Simulation summary

Al$_{13}$AsP$_{10}$S$_3$ in P3, no. 143 by r2SCAN -> electronic dielectric permittivity ε$_{el}$ (r2SCAN meta-GGA) 6.87